Calculated properties

r²SCAN predicts that Cr₂MnFeAl₂ [P4mm] has a total magnetic moment per atom of 0.00 Bohr magnetons per atom.
r²SCAN+U predicts that NiTiTeO₆ [P-31c] has a total magnetic moment per atom of 0.00 Bohr magnetons per atom.
r²SCAN gives UCrC₂ [Pnma] a total magnetic moment per atom of 0.00 Bohr magnetons per atom.
r²SCAN+U gives Sr₆Co₅O₁₅ [C2] a total magnetic moment per atom of 0.04 Bohr magnetons per atom.
r²SCAN predicts that Rb₂YTe₃O₁₂ [R-3m] has a total magnetic moment per atom of 0.06 Bohr magnetons per atom.
r²SCAN predicts that LaTiNbGe₂ [I-4m2] has a total magnetic moment per atom of 0.00 Bohr magnetons per atom.
r²SCAN predicts that Y₂NbPt₃Si₄ [P-4m2] has a total magnetic moment per atom of 0.00 Bohr magnetons per atom.
r²SCAN predicts that Zr₄CoN₂ [Cmcm] has a total magnetic moment per atom of 0.00 Bohr magnetons per atom.